First-principles data

We ran r2SCAN meta-GGA on Sr3InRhO6 [No. 167] and found that its enthalpy of formation is -2.38 eV atom⁻¹. When Rh2BeSi [Fm-3m] is calculated with r2SCAN meta-GGA, the enthalpy of formation is -0.85 eV atom⁻¹. When ThTeClF [P21/m] is calculated with r2SCAN+D4, the enthalpy of formation is -2.67 eV atom⁻¹. We ran r2SCAN meta-GGA on Mg2HfZrAs4 [I-4m2] and found that its enthalpy of formation is -0.94 eV atom⁻¹. We ran r2SCAN meta-GGA on Be2Al [No. 227] and found that its enthalpy of formation is 0.07 eV atom⁻¹. When Lu3InS6 [No. 146] is calculated with r2SCAN meta-GGA, the enthalpy of formation is -1.90 eV atom⁻¹. We ran r2SCAN+rVV10 on MgSnO3 (magnesium metastannate) [No. 161] and found that its enthalpy of formation is -2.38 eV atom⁻¹. When UPt3 [No. 166] is calculated with r2SCAN meta-GGA, the enthalpy of formation is -0.88 eV atom⁻¹. We ran r2SCAN meta-GGA on dehydrated K-natrolite (K2Al2Si3O10) and found that its enthalpy of formation is -3.01 eV atom⁻¹. We ran r2SCAN+rVV10 on Lu4In2Se7 [No. 65] and found that its enthalpy of formation is -1.68 eV atom⁻¹. We ran DFT (PBE) on Y2Fe2Br [P-6m2] and found that its enthalpy of formation is -0.62 eV atom⁻¹. When C38-type manganese aluminum germanide is calculated with r2SCAN meta-GGA, the enthalpy of formation is -0.20 eV atom⁻¹. When Ca2NCl (calcium nitride chloride) [No. 166] is calculated with r2SCAN meta-GGA, the enthalpy of formation is -1.83 eV atom⁻¹. When KVTeO6 [No. 143] is calculated with r2SCAN+U, the enthalpy of formation is -1.80 eV atom⁻¹. We ran DFT (PBE) on L12 Cu3Au [No. 221] and found that its enthalpy of formation is -0.04 eV atom⁻¹. Experimentally, it has a formation enthalpy of -0.0694 eV/atom (L12). We ran DFT (PBE) on ThOs2 [Fd-3m] and found that its enthalpy of formation is -0.23 eV atom⁻¹. We ran r2SCAN meta-GGA on Ba4PtO6 [No. 167] and found that its enthalpy of formation is -2.37 eV atom⁻¹. We ran r2SCAN meta-GGA on NiAl (nickel monoaluminide) [No. 198] and found that its enthalpy of formation is -0.64 eV atom⁻¹. Experimentally, NiAl (β′, Pm-3m) has a formation enthalpy of -118 kJ/mol (298 K). When TbNi4Si [No. 65] is calculated with r2SCAN meta-GGA, the enthalpy of formation is -0.60 eV atom⁻¹. We ran r2SCAN meta-GGA on LiLuO2 [No. 141] and found that its enthalpy of formation is -3.16 eV atom⁻¹. We ran r2SCAN meta-GGA on Si7P6S2 [No. 10] and found that its enthalpy of formation is -0.25 eV atom⁻¹. When Ba3(BO3)P [No. 194] is calculated with r2SCAN+rVV10, the enthalpy of formation is -2.54 eV atom⁻¹. When MgZr2N3 [No. 71] is calculated with r2SCAN meta-GGA, the enthalpy of formation is -1.73 eV atom⁻¹. When LaAgSi [No. 194] is calculated with r2SCAN meta-GGA, the enthalpy of formation is -0.62 eV atom⁻¹. When CaPoO3 [No. 148] is calculated with r2SCAN meta-GGA, the enthalpy of formation is -2.00 eV atom⁻¹. When Tl3AgO2F4 [No. 11] is calculated with r2SCAN+rVV10, the enthalpy of formation is -1.41 eV atom⁻¹. When Zn2Th5As2N6 [R-3m] is calculated with r2SCAN meta-GGA, the enthalpy of formation is -1.49 eV atom⁻¹. We ran r2SCAN meta-GGA on TmPdIn [No. 189] and found that its enthalpy of formation is -0.90 eV atom⁻¹. When Tb2RuGe2 [No. 12] is calculated with r2SCAN meta-GGA, the enthalpy of formation is -0.89 eV atom⁻¹. We ran r2SCAN+rVV10 on Rb2SiP2 [No. 72] and found that its enthalpy of formation is -0.61 eV atom⁻¹. When cubic Laves phase yttrium dialuminide is calculated with r2SCAN meta-GGA, the enthalpy of formation is -0.58 eV atom⁻¹. When it is measured, the formation enthalpy is -0.523 eV/atom (298 K). When CsY2Pb2 [I4/mmm] is calculated with DFT (PBE), the enthalpy of formation is -0.16 eV atom⁻¹.